Crystal; Symmetry; Theory; Remark; ΔEf [eV atom⁻¹]
InGa5P3Bi3; P3m1; r²SCAN+SOC; doubtful: it includes the strain energy of another functional's geometry; -0.08